HSE06 gives the (101) surface plane of BiOS [I4/mmm] (Bi-terminated, with O beneath, from the bulk band edges) an ionization energy of 4.39 eV.
HSE06 gives the (010) surface plane of Na2NiCrF7 [Imma] (terminated by NiF (out of NaNiF), with 2 F beneath, from the bulk band edges) an ionization energy of 6.86 eV.
In the lab, ZnS (phase not stated) shows an ionisation energy of 7.5 eV. HSE06 predicts that the (10-10) surface plane of 6H-zinc sulphide (ZnS-terminated, with ZnS beneath, from the bulk band edges) has an ionization energy of 7.07 eV.
HSE06 predicts that the (103) surface of Na3Ca2BiO6 [Fddd] (ending in O over Na3Ca2BiO4, from the bulk band edges) has an ionization energy of 5.99 eV.
r²SCAN+rVV10 predicts that the (010) surface plane of wurtz-kesterite Ag2CdSnS4 (AgCdS2-terminated, with SnS beneath, from the bulk band edges) has an ionization energy of 6.01 eV.
HSE06 gives the (010) surface of beta-Li3TaO4 [C2/c] (ending in Li3O3 over TaO, from the bulk band edges) an ionization energy of 7.29 eV.
r²SCAN gives the (100) surface plane of double perovskite strontium magnesium molybdate [I4/m] (O-terminated, with O beneath, from the bulk band edges) an ionization energy of 6.43 eV.
r²SCAN+U predicts that the (111) surface of AlVW2O8 [P2/c] (ending in 2 O over 2 O and 2 O, from the bulk band edges) has an ionization energy of 5.43 eV.
r²SCAN+rVV10 predicts that the (100) surface plane of palladium(II) nitrate (Pd(NO3)2) [P21/c] (terminated by a half layer of O, with O beneath, from the bulk band edges) has an ionization energy of 7.26 eV.
r²SCAN gives the (110) surface plane of MgVN2 [P2/c] (N-terminated, with Mg beneath, from the bulk band edges) an ionization energy of 3.94 eV.
HSE06 predicts that the (111) surface of Mg5NiO6 [C2/m] (ending in Mg2O2 over MgNiO2, from the bulk band edges) has an ionization energy of 5.82 eV.
r²SCAN gives the (110) surface of CuGaSeS [I212121] (ending in CuGaS2 over CuGaSe2, from the bulk band edges) an ionization energy of 5.24 eV.
r²SCAN+rVV10 gives the (0001) surface plane of InGeSe3 [P-31m] (terminated by 3 Se, with Ge beneath, from the bulk band edges) an ionization energy of 6.01 eV.
r²SCAN predicts that the (011) surface of BaCuO2(O2) [P-1] (ending in BaO over O, from the bulk band edges) has an ionization energy of 4.52 eV.
HSE06 predicts that the (010) surface plane of LaGeS3 [P21/c] (terminated by a half layer of S, with a half layer of S, La, Ge, S, S, Ge, La and 2 S beneath, from the bulk band edges) has an ionization energy of 6.52 eV.
r²SCAN+rVV10 gives the (100) surface of ZrP2S7 [Fddd] (ending in S over S and S, from the bulk band edges) an ionization energy of 6.52 eV.